DFT results

[r²SCAN+rVV10] bare α-quartz SiO2(0001), closed by siloxane bridges, reaction HfCl4 → HfCl3* + Cl* (dissociative adsorption), 1.44 nm² cell (remark: not checked against measurements): precursor-state adsorption energy before reaction (negative = bound) = -0.39 eV, energy change from the separated reactants to the product, at the best site located = 3.00 eV
[DFT-r2SCAN] InGaZnO4 (amorphous, low density, 5.24 g/cm³), O atom (bonded to 1 Ga and 2 Zn; to 1 In, 1 Ga and 2 Zn without the defect; 3.18 Å from the defect) at an O vacancy (charge +2; the missing O was bonded to 2 In and 2 Zn; nearest metals In at 2.4 Å, Zn at 2.4 Å, Zn at 2.5 Å, In at 2.7 Å and Ga at 3.4 Å) (remark: such values missed their lab check; a learned potential made the glass): oxygen-17 quadrupolar coupling C_Q = 4.64 MHz, EFG asymmetry parameter η = 0.82